At the PBE+D3(BJ) level, a 2D sheet of InTe (indium(II) telluride) (R3m) (3-layer-thick film) shows a mean nearest-neighbour distance of 2.825 Å, a thickness between the outermost atoms of 22.98 Å and an average interlayer distance d of 8.694 Å.

According to LDA, the (110) MnP4Rh surface (P2/m) (film thickness 7.3 Å) (remark: doubtful) has a mean nearest-neighbour distance of 2.196 Å, a slab thickness between the outermost nuclei of 5.543 Å and a shortest interatomic distance d_min of 2.144 Å.

At the PBEsol level, the (001) AgCuSn surface (I4/mmm) (film thickness 13.3 Å) shows a mean nearest-neighbour distance of 2.689 Å, a slab thickness between the outermost nuclei of 11.20 Å and a shortest interatomic distance d_min of 2.585 Å.

According to PBEsol, the (100) GaSbTi surface (Fdd2) (film thickness 6.6 Å) has a mean nearest-neighbour distance of 2.668 Å, a slab thickness between the outermost nuclei of 5.613 Å and a shortest interatomic distance d_min of 2.603 Å.

According to PBEsol, the (110) surface of Ti2CoAl3 (P4mm) (8.2 Å film) has a mean nearest-neighbour distance of 2.539 Å, a slab thickness between the outermost nuclei of 6.676 Å and a shortest interatomic distance d_min of 2.331 Å.

At the PBE level, the (11-20) face of GeC (germanium carbide) (R-3m) (film thickness 9.8 Å) shows a mean nearest-neighbour distance of 1.740 Å, a slab thickness between the outermost nuclei of 8.569 Å and a shortest interatomic distance d_min of 1.327 Å.

At the PBE level, the (100) GeNiPd surface (P4/nmm) (film thickness 7.3 Å) shows a mean nearest-neighbour distance of 2.416 Å, a slab thickness between the outermost nuclei of 5.566 Å and a shortest interatomic distance d_min of 2.361 Å.

At the PBEsol level, a (111)-oriented slab of Cu3Ni (thickness ≈ 8 Å, Co substituted for the outermost Cu) shows a mean nearest-neighbour distance of 2.448 Å, a thickness between the outermost atoms of 6.109 Å and a distance from a substituted site to the nearest host atom in the film of 2.419 Å.

At the PBE level, the (10-10) face of Rb2SnF6 (rubidium hexafluorostannate(IV)) (P-3m1) (film thickness 10.7 Å) shows a mean nearest-neighbour distance of 2.199 Å, a slab thickness between the outermost nuclei of 8.687 Å and a shortest interatomic distance d_min of 1.981 Å.

At the PBE level, a (11-20)-oriented slab of Al2Ga3Sb5 (t_film ≈ 9 Å, surface ∥ parent {110}_cubic, outermost Sb → As) shows a mean nearest-neighbour distance of 2.555 Å, a thickness between the outermost atoms of 6.667 Å and a distance from a substituted site to the nearest host atom in the film of 2.478 Å.

According to PBE+D3(BJ), a 2D sheet of Bi3SbTe6 (Cm) (2-layer-thick film) has a mean nearest-neighbour distance of 3.061 Å, a thickness between the outermost atoms of 17.68 Å and an average interlayer distance d of 10.15 Å.

At the PBEsol level, a 2D sheet of GeSb4Se4SnTe4 shows a mean nearest-neighbour distance of 2.848 Å, a thickness between the outermost atoms of 10.96 Å, a unit cell dimension a of 4.127 Å, a b of 7.146 Å, an average distance from Te to its 3 nearest neighbors of 2.959 Å and an average distance from Se to its 3 nearest neighbors of 2.861 Å.

At the PBE+D3(BJ) level, a 2D sheet of Ga2SSe (C2/m) (thickness 1 layer) shows a mean nearest-neighbour distance of 2.392 Å, a thickness between the outermost atoms of 4.926 Å, a unit cell dimension a of 3.692 Å and a b of 6.384 Å.

According to PBEsol, the (100) FeMnNi2 surface (I-4m2) (film thickness 7.0 Å) (remark: not the ground state) has a mean nearest-neighbour distance of 2.422 Å, a slab thickness between the outermost nuclei of 5.495 Å and a shortest interatomic distance d_min of 2.378 Å.

At the r2SCAN level, the (010) GeMoSi surface (Fdd2) (film thickness 6.6 Å) shows a mean nearest-neighbour distance of 2.520 Å, a slab thickness between the outermost nuclei of 4.696 Å and a shortest interatomic distance d_min of 2.452 Å.

At the PBE level, the (11-20) AlMnNi surface (P63/mmc) (film thickness 6.2 Å) shows a mean nearest-neighbour distance of 2.444 Å, a slab thickness between the outermost nuclei of 4.380 Å and a shortest interatomic distance d_min of 2.326 Å.

At the PBE level, the (101) surface of ThCr2Si2-type BaRu2As2 (I4/mmm) (11.9 Å film) shows a mean nearest-neighbour distance of 2.618 Å, a slab thickness between the outermost nuclei of 10.73 Å and a shortest interatomic distance d_min of 2.386 Å.

According to PBEsol, the (010) CN2Ta3 surface (Amm2) (film thickness 18.3 Å) has a mean nearest-neighbour distance of 2.065 Å, a slab thickness between the outermost nuclei of 17.36 Å and a shortest interatomic distance d_min of 1.976 Å.

At the PBEsol level, the (11-20) CoCu surface (P-6m2) (film thickness 4.9 Å) shows a mean nearest-neighbour distance of 2.357 Å, a slab thickness between the outermost nuclei of 3.661 Å and a shortest interatomic distance d_min of 2.308 Å.

According to PBEsol, the (100) face of ZrTiO4 (zirconium titanate) (Pmn21) (film thickness 3.9 Å) has a mean nearest-neighbour distance of 1.834 Å, a slab thickness between the outermost nuclei of 2.453 Å and a shortest interatomic distance d_min of 1.806 Å.

According to PBEsol, the (100) HfO4V surface (P-421m) (film thickness 4.7 Å) has a mean nearest-neighbour distance of 1.832 Å, a slab thickness between the outermost nuclei of 4.333 Å and a shortest interatomic distance d_min of 1.768 Å.

At the r2SCAN level, the (0001) Al3Lu surface (P63/mmc) (film thickness 4.6 Å) shows a mean nearest-neighbour distance of 2.724 Å, a slab thickness between the outermost nuclei of 2.348 Å and a shortest interatomic distance d_min of 2.675 Å.

At the PBE level, the (010) MoW surface (Cmmm) (film thickness 11.2 Å) shows a mean nearest-neighbour distance of 2.689 Å, a slab thickness between the outermost nuclei of 8.825 Å and a shortest interatomic distance d_min of 2.675 Å.

According to PBE, a (010)-oriented slab of Ga3Sn (approximately 8 Å thick, indexed in the ordered unit cell, with Pb on the outermost Sn sites) has a mean nearest-neighbour distance of 2.611 Å, a thickness between the outermost atoms of 5.485 Å and a distance from a substituted site to the nearest host atom in the film of 2.760 Å.